Computed values

compound, space group, system, functional, remark, result, observed
CoNiAl2, #4, "(001)-oriented surface, 13.7-Å-thick slab", PBE, -, work function 4.46 eV, -
TiHf2NbO8, #47, -, optB88-vdW, -, density of states within about 0.4 eV of the Fermi level 0.309 states/eV per atom, -
Ge4Si3C, P3m1, "(11-20) surface, 5.7 Å film", PW91, -, work function 4.75 eV, -
Ge2SbBiS5, #156, "sheet, 2 monolayers", LDA, doubtful, electron affinity 5.19 eV, -
CdB2HfO6, #148, "Ag_Cd defect, 1 out of 4", PBE, -, net spin moment of the cell 1 μB; largest spin moment on one atom 0.424 μB, -
gallium oxide, #148, -, HSE03, -, calculated band gap 4.26 eV, "Ga2O3 (β): band gap = 4.6 eV (bulk sample, REELS)"
PdNiSi2, #25, "(110)-oriented surface, 6.8-Å-thick slab", r2SCAN, -, mean distance to the nearest neighbour 2.351 Å; distance between the film's outermost nuclei 4.705 Å; shortest distance between two atoms 2.305 Å, -
Li9Al4, #2, "(100)-oriented surface, 8.7-Å-thick slab", LDA, -, density of states within about 0.2 eV of the Fermi level 0.437 states/eV per atom, -